First-principles data

[LDA] InS (indium(II) sulfide) (#194), 2D sheet, 2-layer: IP = 6.30 eV
[GGA-PBEsol] Co3 F8 Li4 O1 (#8), neutral Li vacancy (V_{Li}) (site 4 of 4), calculated in a cell of 48 atoms: mean radial displacement of the defect's first coordination shell (positive outward) = 0.113 Å, max. displacement of host atoms = 0.222 Å
[MACE-MPA-0 (machine-learned potential)] CoVP2 (P63/mmc), (11-20) surface, 6.6 Å film: surface formation energy = 1.79 J/m²
[GGA-PBEsol] (110) rock-salt lanthanum monoantimonide surface, thickness t = 6.8 Å: calculated band-gap energy = 0.00 eV [measured: bulk LaSb (NaCl type, Fm-3m): band gap = 0 eV (a metal, no gap)]
[LDA] Co-Cu-Al compound CoCuAl2 (#65): lattice parameter along the a axis = 4.916 Å, length of lattice vector b = 8.389 Å, c = 7.943 Å, crystallographic density Dx = 5.366 g/cm3, mean nearest-neighbor separation = 2.415 Å, closest atom–atom distance = 2.403 Å
[rev-vdW-DF2] Pt1 Se3 Te1 Ti1 (#8), 2D sheet, 1-layer slab (remark: doubtful: it includes the strain energy of another functional's geometry): formation energy per atom = -0.57 eV per atom
[HSE06@PBE] (11-20) ordered Sn0.5Ge0.5Se surface (#160), thickness t = 6.2 Å: conduction band minimum below the vacuum level = 3.97 eV
[r²SCAN] Ti2TaW3 (P3m1), (11-20) surface, 6.7 Å film: mean nearest-neighbor separation = 2.682 Å, film thickness (nucleus to nucleus) = 4.566 Å, closest atom–atom distance = 2.636 Å